Simulation summary

1. Na5HCl4 [I4/mmm], (100) surface, film thickness 3.9 Å: SevenNet-l3i5 (machine-learned potential) specific surface energy 0.26 J/m^2
2. Li2BrI [Cm], (010) surface, 4.3 Å film: HSE06 specific surface energy 0.12 J/m^2
3. Mg7InSn2 [I4/mmm], (100) surface, 7.2 Å film: PET-OMat-S (machine-learned potential) specific surface energy 0.54 J/m^2
4. Na3BrI2 [Immm], (100) surface, film thickness 11.0 Å: r²SCAN specific surface energy 0.26 J/m^2
5. CdO [I4/mcm], (110) surface, film thickness 10.8 Å: HSE06 specific surface energy 0.64 J/m^2 [experiment: CdO (Fm-3m): mean surface energy = 0.5 J/m² (rough surface enthalpy from heat of dissolution of powder, heat of solution calorimetry)]
6. Ga8Sn [I4/mmm], (110) surface, 12.3 Å film: r²SCAN specific surface energy 0.54 J/m^2
7. Ta2MoCo9 [P-3m1], (0001) surface, film thickness 12.4 Å: r²SCAN specific surface energy 2.98 J/m^2
8. ordered ScSe0.5S0.5 [R3m], (11-20) surface, film thickness 9.1 Å: HSE06 (remark: doubtful: it includes the strain energy of another functional's geometry) specific surface energy 1.13 J/m^2
9. Ti2Ga5 [P4/mbm], (100) surface, film thickness 9.0 Å: HSE06 (remark: doubtful: it includes the strain energy of another functional's geometry) specific surface energy 1.63 J/m^2
10. Cu2HgGeSe2Te2 [Fmm2], (110) surface, film thickness 8.9 Å: r2SCAN+SOC (remark: doubtful: it includes the strain energy of another functional's geometry) specific surface energy 0.47 J/m^2
11. Sr2ScO3F [P4/nmm], (100) surface, film thickness 8.0 Å: PBEsol specific surface energy 0.77 J/m^2
12. Ti2Pd2Ag [P4/mbm], (100) surface, film thickness 3.7 Å: HISS (remark: doubtful: it includes the strain energy of another functional's geometry) specific surface energy 1.75 J/m^2
13. Ba3Pd2Ga2 [Immm], (100) surface, 8.7 Å film: HSE12 (remark: doubtful: it includes the strain energy of another functional's geometry) specific surface energy 0.56 J/m^2
14. ScIrBi [F-43m], (110) surface, film thickness 6.8 Å: LDA specific surface energy 1.42 J/m^2
15. MgAgBi [F-43m], (110) surface, film thickness 16.4 Å: HSE06 (remark: doubtful: it includes the strain energy of another functional's geometry) specific surface energy 0.52 J/m^2
16. CuAlSe2 [P42/m], (101) surface, film thickness 8.3 Å: PBEsol+D3(BJ) (remark: doubtful: it includes the strain energy of another functional's geometry) specific surface energy 0.57 J/m^2
17. CuInTe2 [Pmn21], (100) surface, film thickness 6.6 Å: LDA (remark: doubtful: it includes the strain energy of another functional's geometry) specific surface energy 0.41 J/m^2
18. Ni3P [Cmcm], (001) surface, 9.9 Å film: LDA (remark: doubtful: it includes the strain energy of another functional's geometry) specific surface energy 2.40 J/m^2
19. WCo5 [P-62m], (10-10) surface, film thickness 15.1 Å: EAM (force field) specific surface energy 2.06 J/m^2
20. ThFe2Ge2 [I4/mmm], (101) surface, 7.5 Å film: PBEsol specific surface energy 1.99 J/m^2
21. orthorhombic LuGaO3, (100) surface, film thickness 11.0 Å: HSE12s+SOC (remark: doubtful: it includes the strain energy of another functional's geometry) specific surface energy 1.44 J/m^2
22. Ag4Cu [P4/mmm], (110) surface, 8.0 Å film: r²SCAN specific surface energy 1.07 J/m^2
23. Ca2Cu3Ge [P63/mmc], (10-10) surface, film thickness 4.6 Å: PET-MAD-S 1.6 (machine-learned potential) specific surface energy 0.87 J/m^2
24. LaAuGe [P-6m2], (11-20) surface, 8.8 Å film: PBEsol specific surface energy 1.25 J/m^2